| formula | space group | case | method | remark | result |
|---|---|---|---|---|---|
| Ti₂Hf₃Se₁₀ | C2/m | - | HSE06+D3 | - | volume 24.3 Å³ per atom |
| Ca2IrZn6 | P-3m1 | - | PBEsol | - | electronic density of states near the Fermi level (within about 0.4 eV) 0.374 states/eV per atom |
| SnInNi₆ | P6̄m2 | - | HSE12s | - | electronic density of states near the Fermi level (within about 0.4 eV) 0.525 states/eV per atom |
| Sn₂Cu₃Pd₄ | C2/m | - | SevenNet-l3i5 (machine-learned potential) | - | bulk modulus K 130 GPa |
| CoIrGe₂ | P4/mmm | (110) surface, d_slab = 4.1 Å | PBEsol+SOC | - | electronic density of states near the Fermi level (within about 0.2 eV) 0.992 states/eV per atom; maximum atom-resolved spin moment 0.982 μ_B; maximum on-site orbital magnetic moment (absolute value) 0.059 μ_B |
| Pd₂Te₂SeS | P3m1 | two-dimensional structure, 2-layer-thick film | r2SCAN | - | electronic density of states near the Fermi level (within about 0.2 eV) 0.410 states/eV per atom |
| Sn2Si7C | R3m | (11-20) surface, 7.7 Å film | rev-vdW-DF2 | doubtful: it includes the strain energy of another functional's geometry | surface energy per unit area 1.32 J m-2 |
| Ge₉S₉AsSe₈ | - | two-dimensional structure, large pair separation | PBEsol | doubtful: the cells may differ in a second way, such as a distortion that only some of them made, so their differences needn't come from the stated change | pair interaction energy E_int (negative values indicate attraction) -0.882 eV |